formula, symmetry, case, method, surface energy [J/m2]
α-SnS, Pnma, "(010) surface plane, 4.0 Å thick", GGA-PBEsol, 0.3